Calculated properties

Crystal & Space group & Case & Functional & Remark & Formation energy [eV per atom] & observed \\
\hline
ordered SnS$_{0.5}$Se$_{1.5}$ & Pm, #6 & nanosheet, 1 layer & PBE+D3(BJ) & - & -0.3 & - \\
ordered CdS$_{0.25}$Se$_{0.75}$ & Cm, #8 & - & SevenNet-l3i5 (machine-learned potential) & - & -0.6 & - \\
Ti$_2$CuAl$_3$ & Cm, #8 & - & SevenNet-0 (machine-learned potential) & - & -0.4 & - \\
Ta$_2$NbC$_3$ & Immm, #71 & - & DFT (r2SCAN) & doubtful: it includes the strain energy of another functional's geometry & -0.7 & - \\
ordered In$_{0.5}$Ga$_{0.5}$S & R3m, #160 & nanosheet, 1 layer & PBE+D3(BJ) & - & -0.6 & - \\
SnGeSb$_2$Te$_5$ & Cm, #8 & - & DFT-PBE & doubtful: it includes the strain energy of another functional's geometry & -0.1 & - \\
Li3NbTe4 & P-43m & - & PET-OMAD-S (machine-learned potential) & - & -0.6 & - \\
Ti2N2O & Cc & - & DFT (LDA) & doubtful: it includes the strain energy of another functional's geometry & -2.2 & - \\
Pt$_2$Pd$_2$Se$_6$TeS & P1, #1 & - & PET-OMat-S (machine-learned potential) & doubtful: it includes the strain energy of another functional's geometry & -0.3 & - \\
Sr2VTaO6 & P4/mmm & - & DFT (r2SCAN) & doubtful: it includes the strain energy of another functional's geometry & -3.2 & - \\
Fe$_3$CoB$_2$ & Fmm2, #42 & - & DFT-PBE & - & -0.3 & - \\
In3Sb3SeTe4S4 & Cm & - & PBE+D3(BJ) & - & -0.3 & - \\
WC-type NbN & - & - & optB88-vdW & doubtful: it includes the strain energy of another functional's geometry & -1.4 & NbN (phase not stated): formation enthalpy = -246.7 kJ/mol, or -1.278 eV/atom (298 K) \\
WTiO$_4$ & Cmmm, #65 & - & vdW-DF-C09 & - & -2.7 & - \\
In$_4$Ga$_4$Se$_5$S$_3$ & - & nanosheet & DFT-PBE & - & -0.6 & - \\
MgZnSe2 & R3m & - & PET-OMAD-S+D3(BJ) (machine-learned potential) & - & -0.9 & - \\